Calculated properties

## melt-quenched amorphous Sb48Se39Ge13
r²SCAN with HSE06's shift results
remark: a learned potential made the glass
optical constant n at 1550 nm: 4.647

## amorphous Sb38As7S55
r²SCAN with HSE06's shift results
remark: a learned potential made the glass
optical constant n at 1550 nm: 2.917

## melt-quenched amorphous Te78Sb16Ge6
r²SCAN with HSE06's shift results
remark: a learned potential made the glass
optical constant n at 1550 nm: 4.817

## melt-quenched amorphous As31Te29Se23Ga17
r²SCAN with HSE06's shift results
remark: a learned potential made the glass
optical constant n at 1550 nm: 3.455

## amorphous Sn15Ga11Te74
r²SCAN with HSE06's shift results
remark: a learned potential made the glass
optical constant n at 1550 nm: 4.582

## melt-quenched amorphous Te42As20S20Se18
r²SCAN with HSE06's shift results
remark: a learned potential made the glass
optical constant n at 1550 nm: 3.548

## amorphous As22Sb21Te57
r²SCAN with HSE06's shift results
remark: a learned potential made the glass
optical constant n at 1550 nm: 4.979

## amorphous Ge21Sb5Te74
r²SCAN with HSE06's shift results
remark: a learned potential made the glass
optical constant n at 1550 nm: 4.484